ScTi2N (Cmmm, No. 65) | DFT-HSE06 | atomic volume: 15.0 Å^3/atom